Calculated properties

Q: What does PBEsol ΔSCF on r2SCAN+rVV10 geometries give for a surface Mo atom (bonded to 10 Mo, and to 2 C and Mo of the adsorbate; 0.2 Å above the adsorbate-free surface's top heavy atom; one of 3 alike) beside intact adsorbed Mo(C6H6)2 on pristine molybdenum (110) substrate (coverage = 0.89/nm2) (remark: its lab check passed, but had no case like this; partly dissociated, with a bond stretched by over 18%)?
A: The Mo 3d5/2 core-level binding energy relative to E<sub>F</sub> (calibrated against one experimental peak) is 227.97 eV and the Mo 3d5/2 CLS relative to the substrate component is 0.08 eV.